Calculations on Ca3Mg2NbO6 (space group C2, #5) with OFR2 (remark: doubtful: it includes the strain energy of another functional's geometry) yield an enthalpy of mixing ΔH_mix from the C2/m end members Mg5NbO6 and Ca5NbO6 of 36.09 meV per atom.